Computed values

When strontium titanate in #11 is calculated with OFR2 (remark: doubtful: it includes the strain energy of another functional's geometry), the formation enthalpy is -3.22 eV per atom. Experimentally, SrTiO3 (Pm-3m) has a formation enthalpy of -1672.4 kJ/mol (298 K).
We ran r2SCAN+D3(BJ) on CsMgTlF4 in I4mm and found that its theoretical bandgap energy is 4.79 eV.
We ran DFT-HSE06 on a neutral Zn vacancy in Sr2MnZnO2S2 in Cm (32-atom cell) and found that its theoretical width of the largest electronic gap close to E_F is 1.060 eV, its theoretical ε(lowest unoccupied) − ε(highest occupied) is 0.577 eV, its net magnetic moment of the simulation cell (spin only) is 0.000 μB and its highest spin moment of any atom is 4.356 μB.
We ran rev-vdW-DF2 on W2Mo3S6Se4 in Cm and found that its V/N is 19.0 A^3/atom.
We ran DFT-HSE06 on a (101) thin film of Sn2Rh (about 11 Å thick, with Ga for the outermost Sn) and found that its work function φ is 4.56 eV.
When MgCrO3 in R-3 is calculated with DFT-HSE06 (remark: doubtful: it includes the strain energy of another functional's geometry), the formation enthalpy is -2.18 eV per atom.
We ran mBEEF on the (101) surface of Ta5RhPt4 in P4/mmm (11.1 Å film) and found that its theoretical bandgap energy is 0.00 eV.
We ran r2SCAN+rVV10 on a two-dimensional structure of NiCo3O8 in #166 (2 layers) and found that its work function φ is 8.11 eV.
We ran r2SCAN+rVV10 on a bismuth-for-selenium substitution (site 4 of 6) in TeSe3O in #1 (1 in 18) and found that its ΔE_sub is 0.97 eV.
When Ti5Zr3PN7 in #5 (far pair) is calculated with vdW-DF2, the N(E) within ~0.4 eV of E_F is 0.450 states/eV per atom.
When a neutral arsenic-on-phosphorus antisite defect in Al3InPAs3 in #25 (32-atom cell) is calculated with DFT-HSE06, the mean outward relaxation of the nearest neighbours around the defect is 0.059 angstrom and the max. displacement of host atoms is 0.062 angstrom.
We ran DFT-PBEsol on a (110)-oriented Cu3Ag2Pt surface in #47 (4.4 Å film) (remark: doubtful) and found that its N(E) within ~0.2 eV of E_F is 0.337 states/eV per atom.
When a phosphorus-for-oxygen substitution (site 1 of 3) in Pb2NaO6I in #14 (1 in 24) is calculated with DFT-PBEsol, the net magnetic moment of the simulation cell (spin only) is 1 μB and the highest spin moment of any atom is 0.331 μB.
When a (11-20)-oriented PbMgSSe surface in #187 (10.0 Å film) is calculated with DFT-HSE06, the CBM depth below vacuum is 3.82 eV.
We ran DFT-HSE06 on the (11-20) surface of Ta2BP in P63/mmc (6.6 Å film) and found that its work function φ is 4.39 eV.
We ran mBEEF on Tl4C2Se5S in #1 and found that its m_h* (harmonic average over directions) is 1.101 m_e.